crystal & system & functional & remark & surface reaction barrier starting from the adsorbed state [eV] \\
\hline
amorphous Al2O3 with 7.2 OH per nm² & reaction O-H* + Ru(EtCp)2 → O-Ru(EtCp)* + EtCpH (Ru(EtCp)2 = bis(ethylcyclopentadienyl)ruthenium), 1.11 nm² cell & rev-vdW-DF2//r2SCAN+rVV10 & r2SCAN+rVV10 missed its lab check on barriers; includes a surface proton's move; one patch of a glass that a learned potential made; the slab has a lower form & 1.93 \\